DFT results

[DFT (r2SCAN)] PtLa2O4 [I4/mmm, #139]: theoretical density = 8.44 g/cc, energy relative to competing phases = 76 meV atom⁻¹, density of states at the Fermi energy = 0.27 per eV per atom
[DFT (r2SCAN)] AuAsO4 [C2/c, #15]: theoretical density = 6.06 g/cc, energy relative to competing phases = -45 meV atom⁻¹, cohesive energy (E_coh) = 3.75 eV atom⁻¹
[r²SCAN+rVV10] AgRuLa3 [Pnma, #62]: theoretical density = 7.25 g/cc, energy relative to competing phases = -8 meV atom⁻¹, cohesive energy (E_coh) = 4.79 eV atom⁻¹, density of states at the Fermi energy = 0.89 per eV per atom
[r²SCAN+rVV10] In2Ba5Sb6 [Pbam, #55]: theoretical density = 5.53 g/cc, energy relative to competing phases = -13 meV atom⁻¹, cohesive energy (E_coh) = 3.61 eV atom⁻¹; vs measured: density 5.59 g/cm³ (orthorhombic, calculated from lattice parameters)